Ba-Ir-Ga compound BaIr2Ga9 [P6/mmm, no. 191], neutral iridium-site vacancy, pure-element reservoirs, 24-atom supercell; vdW-DF (remark: doubtful: it includes the strain energy of another functional's geometry); defect formation energy 0.86 eV
La-Ir-Sn compound LaIrSn [P31m, no. 157], indium incorporated on the tin sublattice, 1-in-9 replacement; r2SCAN; density of states within about 0.4 eV of the Fermi level 0.566 states/eV per atom
Ca2MgPt7P3 [I-4m2], neutral Pt vacancy (site 4 of 4), 26-atom cell, from the pure elements; optPBE-vdW (remark: doubtful: it includes the strain energy of another functional's geometry); defect formation energy 1.47 eV
HfTa2NbN4 [P3m1]; mBEEF (remark: doubtful: it includes the strain energy of another functional's geometry); energy of formation -1.25 eV per atom
AgPbAsS3 [P2_1/c, no. 14], (001)-oriented surface, t_film = 10.9 Å; MACE-MPA-0 (machine-learned potential); surface energy 0.22 J/m²
plutonium osmium boride PuOsB4 [Cmmm, no. 65], (010)-oriented surface, t_film = 14.1 Å; LDA (remark: not the ground state); net moment 0.71 μB per atom
Mn-Fe-Al compound MnFeAl2 [Fm-3m, no. 225], (110)-oriented surface, t_film = 4.1 Å; optPBE-vdW; net moment 1.15 μB per atom
SnP2O6F2 [P-3], Ge substituting for P, 1 in 6; HSE06+D3(BJ); computed widest gap near the Fermi level 5.198 eV; computed gap between filled and empty levels 0.643 eV; net spin moment of the cell 1 μB; largest spin moment on one atom 0.268 μB
hafnium zirconium gallium silicide HfZr3GaSi [C2, no. 5]; r²SCAN+SOC; energy of formation -0.67 eV per atom
KMgSbCl6 [P312, no. 149], (11-20)-oriented surface, t_film = 13.4 Å; r2SCAN; electron affinity 3.39 eV
Sc3RuPt2, (10-10) film, about 12 Å thick ({211} on the underlying cubic axes); HSE06; density of states within about 0.2 eV of the Fermi level 0.380 states/eV per atom
sodium magnesium indium selenide NaMg2InSe4 [I-42m, no. 121], (100)-oriented surface, t_film = 15.6 Å; BEEF-vdW (remark: doubtful: it includes the strain energy of another functional's geometry); surface energy 0.62 J/m²
Ga2Al3P5 [Cm], O substituting for P (site 5 of 5), 1 in 15; DD-r²SCANH (remark: doubtful: the moment doesn't fit the electron count, so bands are partly filled on this k-mesh); computed widest gap near the Fermi level 0.820 eV; computed gap between filled and empty levels 0.000 eV; net spin moment of the cell 0.500 μB; largest spin moment on one atom 0.131 μB
Y-Sc-Pd compound YSc4Pd5 [P4/mmm, no. 123], copper incorporated on the palladium sublattice (site 2 of 3), 1-in-20 replacement; r2SCAN; substitution energy 1.24 eV
La2Ir3PdAl4 [P-4m2], neutral Al-on-Pd antisite, 40-atom cell; PBEsol; density of states within about 0.4 eV of the Fermi level 0.656 states/eV per atom
B2 RhIn; r²SCAN+SOC; density of states within about 0.4 eV of the Fermi level 0.486 states/eV per atom
Ti8CN4 [P-4m2], Nb substituting for Ti (site 4 of 4), 1 in 16; PBEsol; density of states within about 0.4 eV of the Fermi level 0.539 states/eV per atom
LaCoIr [Imma]; MACE-MPA-0 (machine-learned potential); shear modulus (Hill average) 27.78 GPa; Young's modulus (Hill average) 77.83 GPa; highest zone-centre vibration of the computed cell 188.8 cm⁻¹; energy of mixing from LaIr2 and LaCo2 in the Fd-3m structure -29.55 meV/atom; Poisson's ratio (Hill average) 0.401; longitudinal speed of sound in a polycrystal 3.743 km/s
Ir-Pt compound Ir3Pt [I4/mmm, no. 139]; MS0; density of states within about 0.2 eV of the Fermi level 1.030 states/eV per atom; mean Fermi velocity 4.904 10⁵ m/s
lanthanum platinum germanide La2PtGe3 [Pmm2, no. 25], calcium incorporated on the lanthanum sublattice (next to 8 Ge and 4 Pt), 1-in-8 replacement; r2SCAN; lattice constant a 4.308 Å; lattice constant b 4.414 Å; lattice constant c 7.318 Å; mean distance from the doped site to its 12 nearest neighbours 3.287 Å; change in volume per atom -0.476 %
Fe-Mn compound Fe2Mn [P-3m1, no. 164]; PBEsol+SOC; net moment 1.64 μB per atom
ilmenite-type LiNbO3 [R-3], Te substituting for Nb, 1 in 8; HSE06; computed widest gap near the Fermi level 3.205 eV; computed gap between filled and empty levels 0.953 eV; net spin moment of the cell 1 μB; largest spin moment on one atom 0.152 μB [observed: undoped LiNbO3 (R3c): optical gap 3.8 eV (single crystal, approximate, absorption edge at 330 nm)]
ordered Ta0.5Nb0.5WCo6 [P3m1, no. 156], neutral tantalum-on-cobalt antisite defect (next to 8 Co, 1 Nb and 3 W), pure-element reservoirs, 48-atom supercell; PET-OMat-S (machine-learned potential); defect formation energy 1.29 eV
Li4NpO5 [I4/m]; MACE-MPA-0 (machine-learned potential); shear modulus (Hill average) 53.97 GPa; Young's modulus (Hill average) 132.3 GPa; elastic constant C11 126.3 GPa; elastic constant C12 38.60 GPa; elastic constant C13 56.46 GPa; elastic constant C33 186.0 GPa